Computed values

- Mn3MoS8 (R-3m): rVV10 (remark: doubtful) K_0 37 GPa
- cubic MgZrPdGa (F4̄3m): PET-OMat-S (machine-learned potential) wavenumber of the lowest-lying optical phonon at the Brillouin zone centre (negative if imaginary) 94.04 cm⁻¹